Calculated properties

- amorphous In-Zn oxide (In:Zn = 1:3), Zn atom (neighbours O at 1.95, 1.95, 2.01 and 2.04 Å; nearest metal Zn at 2.78 Å; 2.17 Å from the defect) at interstitial H (charge +1; as a hydroxyl; nearest metals Zn at 2.2 Å, Zn at 2.3 Å, Zn at 2.5 Å, Zn at 2.7 Å and Zn at 2.7 Å): r2SCAN ΔSCF (remark: not checked against measurements; a learned potential made the glass; without the cell's charged background, about 0.2 eV higher per unit of positive charge) Zn 2p chemical shift in binding energy, referenced to the average of all Zn sites in the defect-free film -0.05 eV